Within PBEsol, BaCaMnO₄ [I4mm] (ε_[001] = +1%, uniaxial) (remark: doubtful) is found to have a harmonic average of the effective mass of holes over crystal directions of 1.690 m₀.